Computed values

- Cs2HfI6 in Fm-3m: an optimally tuned hybrid (PBE-based, with a spin-orbit correction) calculated band gap indirectness (E_dir − Eg) from the optimally tuned hybrid 0.00 eV
- MgHg3F6 in R32, no. 155: an optimally tuned hybrid (PBE-based, with a spin-orbit correction) calculated band gap indirectness (E_dir − Eg) from the optimally tuned hybrid 0.26 eV
- Na2Pb2O3 in I213, no. 199: an optimally tuned hybrid (PBE-based, with a spin-orbit correction) calculated band gap indirectness (E_dir − Eg) from the optimally tuned hybrid 0.02 eV
- Rb2PdSe2 in Immm, no. 71: an optimally tuned hybrid (PBE-based, with a spin-orbit correction) calculated band gap indirectness (E_dir − Eg) from the optimally tuned hybrid 0.72 eV
- LiCuO2 in P21/c, no. 14: an optimally tuned hybrid (PBE-based, with a spin-orbit correction) calculated band gap indirectness (E_dir − Eg) from the optimally tuned hybrid 0.05 eV
- Sc3Ga5O12 in P21, no. 4: an optimally tuned hybrid (PBE-based, with a spin-orbit correction) calculated band gap indirectness (E_dir − Eg) from the optimally tuned hybrid 0.00 eV
- LiScSe2 in R-3m, no. 166: an optimally tuned hybrid (PBE-based, with a spin-orbit correction) calculated band gap indirectness (E_dir − Eg) from the optimally tuned hybrid 1.08 eV
- LiAs in P21/c, no. 14: an optimally tuned hybrid (PBE-based, with a spin-orbit correction) calculated band gap indirectness (E_dir − Eg) from the optimally tuned hybrid 0.26 eV
- spinel CdAl2Se4: an optimally tuned hybrid (PBE-based, with a spin-orbit correction) calculated band gap indirectness (E_dir − Eg) from the optimally tuned hybrid 0.00 eV
- CuSiPS in Pca21, no. 29: an optimally tuned hybrid (PBE-based, with a spin-orbit correction) calculated band gap indirectness (E_dir − Eg) from the optimally tuned hybrid 0.39 eV
- PbMoO4 in I41/amd, no. 141: an optimally tuned hybrid (PBE-based, with a spin-orbit correction) calculated band gap indirectness (E_dir − Eg) from the optimally tuned hybrid 0.00 eV
- SrPb2I6 in P-31m, no. 162: an optimally tuned hybrid (PBE-based, with a spin-orbit correction) calculated band gap indirectness (E_dir − Eg) from the optimally tuned hybrid 0.00 eV
- KCl2F in P-6m2: an optimally tuned hybrid (PBE-based) calculated band gap indirectness (E_dir − Eg) from the optimally tuned hybrid 0.00 eV, tuned percentage of short-range HF exchange 58.8 %, mean-square spread of the Wannier orbital chosen for optimal tuning 2.37 Å²
- K3Sn2O3Br in P-3m1, no. 164: an optimally tuned hybrid (PBE-based, with a spin-orbit correction) calculated band gap indirectness (E_dir − Eg) from the optimally tuned hybrid 0.00 eV
- rock-salt RbF in Fm-3m: an optimally tuned hybrid (PBE-based, with a spin-orbit correction) calculated band gap indirectness (E_dir − Eg) from the optimally tuned hybrid 0.14 eV
- Na2CdZnF6 in R3, no. 146: an optimally tuned hybrid (PBE-based, with a spin-orbit correction) calculated band gap indirectness (E_dir − Eg) from the optimally tuned hybrid 0.06 eV
- MgIn2Te4 in I-42m: an optimally tuned hybrid (PBE-based, with a spin-orbit correction) calculated band gap indirectness (E_dir − Eg) from the optimally tuned hybrid 0.00 eV
- BaPbHf2S6 in Pmn21, no. 31: an optimally tuned hybrid (PBE-based, with a spin-orbit correction) calculated band gap indirectness (E_dir − Eg) from the optimally tuned hybrid 0.15 eV
- CsGaSbBr7 in Cm, no. 8: an optimally tuned hybrid (PBE-based, with a spin-orbit correction) calculated band gap indirectness (E_dir − Eg) from the optimally tuned hybrid 0.44 eV
- TlAgCdSe2 in P3m1, no. 156: an optimally tuned hybrid (PBE-based, with a spin-orbit correction) calculated band gap indirectness (E_dir − Eg) from the optimally tuned hybrid 0.05 eV
- Sc(CO3)F in Pmma, no. 51: an optimally tuned hybrid (PBE-based) calculated band gap indirectness (E_dir − Eg) from the optimally tuned hybrid 0.18 eV, tuned percentage of short-range HF exchange 36.1 %, mean-square spread of the Wannier orbital chosen for optimal tuning 0.87 Å²
- Rb2H(OH) in Cm, no. 8: an optimally tuned hybrid (PBE-based, with a spin-orbit correction) calculated band gap indirectness (E_dir − Eg) from the optimally tuned hybrid 0.02 eV
- AgI in F-43m: an optimally tuned hybrid (PBE-based, with a spin-orbit correction) calculated band gap indirectness (E_dir − Eg) from the optimally tuned hybrid 0.00 eV
- tetragonal BiOI in P4/nmm: an optimally tuned hybrid (PBE-based, with a spin-orbit correction) calculated band gap indirectness (E_dir − Eg) from the optimally tuned hybrid 0.09 eV
- CuAlSeS in Pmm2, no. 25: an optimally tuned hybrid (PBE-based, with a spin-orbit correction) calculated band gap indirectness (E_dir − Eg) from the optimally tuned hybrid 0.00 eV
- wurtzite-derived Mg2SbN3: an optimally tuned hybrid (PBE-based, with a spin-orbit correction) calculated band gap indirectness (E_dir − Eg) from the optimally tuned hybrid 0.00 eV
- TlOCl in R-3m: an optimally tuned hybrid (PBE-based, with a spin-orbit correction) calculated band gap indirectness (E_dir − Eg) from the optimally tuned hybrid 0.08 eV